homogeneous gas-phase protolytic reaction between Nb(CH3)3Cl2 and CH3OH producing Nb(CH3O)(CH3)3Cl and HCl by transition-state theory with Eckart tunneling on r2SCAN-D4//ωB97X-D3(BJ) (remark: the same calculation in ωB97M-V missed its lab check on rates) -> log₁₀ of the second-order rate constant (cm³ molecule⁻¹ s⁻¹) in the infinite-pressure limit at 100 °C -15.7, log₁₀ of the second-order rate constant (cm³ molecule⁻¹ s⁻¹) in the infinite-pressure limit at 200 °C -15.4, log₁₀ of the second-order rate constant (cm³ molecule⁻¹ s⁻¹) in the infinite-pressure limit at 300 °C -15.1, log₁₀ of the second-order rate constant (cm³ molecule⁻¹ s⁻¹) in the infinite-pressure limit at 400 °C -14.9
low quartz (silicon dioxide), nearest-neighbor Li_i–S_O pair, M_tot = 0 μ_B at q = +1, M_tot = 1 μ_B at q = 0 by HISS (remark: one charge is never the lowest (negative U); the pair isn't bound at some charges; one vibration describes it poorly; from an extrapolated curve; such barriers missed their lab check, and real ones can be far lower) -> classical electron-capture energy barrier from the crossing of the configuration-coordinate curves, initial charge +1 0.80 eV, Marcus barrier height for electron trapping at the defect with charge +1 0.52 eV, Marcus-theory energy barrier to hole capture, initial charge 0 0.65 eV